Simulation summary

| Crystal | Symmetry | System | Theory | Bulk modulus [GPa] | observed |
|---|---|---|---|---|---|
| BeCu₂SiSe₄ | Amm2, no. 38 | - | PET-MAD-S 1.6 (machine-learned potential) | 69 | - |
| CaNiPdGeSi | P4/nmm, no. 129 | 1 + 1 superlattice | DFT-PBEsol | 114 | - |
| Cr₂Co₂AlGa | Amm2, no. 38 | 1 + 1 superlattice | MACE-MPA-0 (machine-learned potential) | 137 | - |
| Ba₂Ag₂BiSb | P3̄m1, no. 164 | 2 + 2 superlattice | PET-MAD-S 1.6 (machine-learned potential) | 38 | - |
| BeAlGaTe4 | P1 | 2 + 2 superlattice | PET-OMat-S+D3(BJ) (machine-learned potential) | 40 | - |
| Zr2CN | Pmmn | 2 + 2 superlattice | PET-MAD-S 1.6 (machine-learned potential) | 217 | - |
| LaYMnRh₂ | Pmmm, no. 47 | 1 + 1 superlattice | PET-OMat-S (machine-learned potential) | 82 | - |
| B19 TiAu | Pmma, no. 51 | - | SevenNet-l3i5 (machine-learned potential) | 138 | - |
| In4SbAs2P | Cm | 1 + 1 superlattice | PET-OMat-S (machine-learned potential) | 46 | - |
| FeCo2Pt2Pd3 | P4/nmm | 2 + 2 superlattice | EAM (force field) | 215 | - |
| Cu2TlInSe4 | P2221 | 2 + 2 superlattice | PET-OMat-S (machine-learned potential) | 50 | - |
| wurtzite GeC | - | - | MACE-MPA-0 (machine-learned potential) | 177 | - |
| W2Co5Ir5 | Pmmm | 1 + 1 superlattice | SevenNet-0 (machine-learned potential) | 272 | - |
| Zr₄CoPt | I422, no. 97 | - | PET-OMat-S (machine-learned potential) | 124 | - |
| FeNi₄Pt | Amm2, no. 38 | - | EAM (force field) | 187 | - |
| hcp Ag | P63/mmc | - | DFT-HSE06 | 88 | Ag (Fm-3m): bulk modulus 103.6 GPa |
| CaLaCu₂Si₂Ge₂ | Amm2, no. 38 | 1 + 1 superlattice | PET-OMat-S (machine-learned potential) | 76 | - |
| MoWFe6 | Amm2 | 1 + 1 superlattice | PET-OMat-S (machine-learned potential) | 183 | - |
| B2 PdAl | Pm-3m | - | PET-OMat-S (machine-learned potential) | 148 | - |
| HfAuIn | F-43m | - | DFT-PBEsol | 128 | - |
| Zr2Mn2GaGeC2 | P3m1 | 2 + 2 superlattice | PET-OMat-S (machine-learned potential) | 137 | - |
| Ba2MoWO8 | I-4 | 1 + 1 superlattice | PET-OMat-S (machine-learned potential) | 54 | - |
| CoAlGe | Pnma | - | PET-OMat-S (machine-learned potential) | 117 | - |
| Sc₂SeSF₂ | Pmm2, no. 25 | 3 + 3 superlattice | PET-MAD-S 1.6 (machine-learned potential) | 109 | - |
| Ba₂Sr₃Pd | Immm, no. 71 | - | MACE-MPA-0 (machine-learned potential) | 14 | - |
| Fe2Co2Al3Si | P4mm | 2 + 2 superlattice | MACE-MPA-0 (machine-learned potential) | 198 | - |
| Cr₂Rh | Fd3̄m, no. 227 | - | PET-OMat-S (machine-learned potential) | 228 | - |
| Cs₃RbK₂BiAs | P3m1, no. 156 | 1 + 1 superlattice | PET-OMAD-S (machine-learned potential) | 11 | - |
| CsRbCd₂SbBi | Pma2, no. 28 | 2 + 2 superlattice | PET-OMat-S (machine-learned potential) | 16 | - |
| ScTlCu₂O₄ | P3̄m1, no. 164 | 1 + 1 superlattice | MACE-MPA-0 (machine-learned potential) | 114 | - |
| TaPtSe₄ | P3̄m1, no. 164 | 1 + 1 superlattice | optB88-vdW | 43 | - |
| AgIn3SbAsSe2 | Pmm2 | 1 + 1 superlattice | PET-OMAD-S (machine-learned potential) | 49 | - |